Calculations on rhombohedral AlCrV₂O₆ (R3) with r²SCAN+U yield a bulk modulus K of 233 GPa.

With r²SCAN, we obtain for CsB3H8 (Cmcm) a bulk modulus K of 11 GPa.

Calculations on tetragonal Sr₂MgPt₃Ga₄ (P4̄m2) with r²SCAN yield a bulk modulus K of 88 GPa.

With r²SCAN, we obtain for SrRuRhGe2 (I-4m2) a bulk modulus K of 90 GPa.